First-principles data

With r²SCAN, we obtain for LaF3 [P63cm, No. 185] a density-of-states mass of conduction electrons of 46 m_e, an effective DOS N_c (T = 300 K) of 7.9e+21 cm^-3, a spacing of the two lowest CBs of 0.00 eV, an effective mass of holes of 2.5 m_e, a m_h* (DOS) of 3.5 m_e and an effective valence band density of states (300 K) of 1.6e+20 cm^-3.
Calculations on NaAu2F7 [C2/c] with r²SCAN yield a density-of-states mass of conduction electrons of 5.3 m_e, an effective DOS N_c (T = 300 K) of 3.1e+20 cm^-3, a spacing of the two lowest CBs of 0.04 eV, an effective mass of holes of 25 m_e, a m_h* (DOS) of 26 m_e and an effective valence band density of states (300 K) of 3.4e+21 cm^-3.
Calculations on BaRuTeO6 [P312] with r²SCAN yield a density-of-states mass of conduction electrons of 27 m_e, an effective DOS N_c (T = 300 K) of 3.6e+21 cm^-3, a splitting between the lowest CB and the next like-spin CB of 0.00 eV, an effective mass of holes of 2.6 m_e, a m_h* (DOS) of 5.1 m_e and an effective valence band density of states (300 K) of 2.9e+20 cm^-3.
With r2SCAN+rVV10, we obtain for Cs2Pr2ZrSe6 [C2/m, No. 12] a density-of-states mass of conduction electrons of 0.84 m_e, an effective DOS N_c (T = 300 K) of 1.9e+19 cm^-3, a spacing of the two lowest CBs of 0.24 eV, an effective mass of holes of 0.79 m_e, a m_h* (DOS) of 1.6 m_e and an effective valence band density of states (300 K) of 5.2e+19 cm^-3.
With r²SCAN, we obtain for Pd(BF4)F [P4/n] a density-of-states mass of conduction electrons of 39 m_e, an effective DOS N_c (T = 300 K) of 6e+21 cm^-3, a splitting between the lowest CB and the next like-spin CB of 0.00 eV, an effective mass of holes of 1.1 m_e, a m_h* (DOS) of 11 m_e and an effective valence band density of states (300 K) of 8.9e+20 cm^-3.
With r²SCAN, we obtain for CuHf2F11 [C2/c, No. 15] a density-of-states mass of conduction electrons of 3.7 m_e, an effective DOS N_c (T = 300 K) of 1.8e+20 cm^-3, a splitting between the lowest CB and the next like-spin CB of 0.00 eV, an effective mass of holes of 4.8 m_e, a m_h* (DOS) of 8.4 m_e and an effective valence band density of states (300 K) of 6.1e+20 cm^-3.
With r2SCAN+U, we obtain for Ba2Mn(AsO4)2 [P-1] a density-of-states mass of conduction electrons of 0.48 m_e, an effective DOS N_c (T = 300 K) of 8.3e+18 cm^-3, a splitting between the lowest CB and the next like-spin CB of 1.12 eV, an effective mass of holes of 34 m_e, a m_h* (DOS) of 17 m_e and an effective valence band density of states (300 K) of 1.7e+21 cm^-3.
With r²SCAN, we obtain for BaZn(SeO3)2 [P21/c] a density-of-states mass of conduction electrons of 11 m_e, an effective DOS N_c (T = 300 K) of 8.9e+20 cm^-3, a spacing of the two lowest CBs of 0.00 eV, an effective mass of holes of 4.3 m_e, a m_h* (DOS) of 4.1 m_e and an effective valence band density of states (300 K) of 2.1e+20 cm^-3.